transition-state theory on rev-vdW-DF2//r²SCAN+rVV10 run on clean W(110) surface, MoCl5 adsorbed on a full inhibitor layer of benzenethiol (bound by PhSH → C6H5S* + ½ H2; 2.0 per nm²), 1.48 nm² supercell, gas pressure 10 Pa (remark: not checked against measurements; the inhibitors move aside, over an unknown barrier; with estimated vibrations) finished: log10 of the equilibrium fractional coverage by the intact molecule, ignoring reactions (400 °C) = 0.0